Simulation summary

Task: estimate the optB86b-vdW result for the midpoint structure between the AbbA BccB and AbbA CaaC registries of R-stacked bilayer InSe (at +2% biaxial strain, sites lettered from the bottom, anions in capitals) (remark: not checked against measurements; sensitive to the choice of valence shells).
Answer: E − E(AbbA BccB) 23.12 meV per unit cell and d_int (distance between the layers' facing atomic planes) 3.124 Å